First-principles data

Crystal, Symmetry, Functional, Hole effective mass mh* harmonically averaged over directions [mₑ]
ordered Hf0.75Zr0.25O2, P1, vdW-DF, 2.485